GFN1-xTB (tight binding) predicts that InGaAl3P5 in Imm2 (+0.5% biaxial strain in the (001) plane) has an E_strain of 0.335 meV/atom and an average in-plane stress (tensile positive) of 0.472 GPa.
PET-OMat-S (machine-learned potential) gives ilmenite-type zinc metagermanate in No. 148 ((0001) biaxial strain, ε = -2.4%) an E_strain of 15.89 meV/atom and an average in-plane stress (tensile positive) of -10.51 GPa.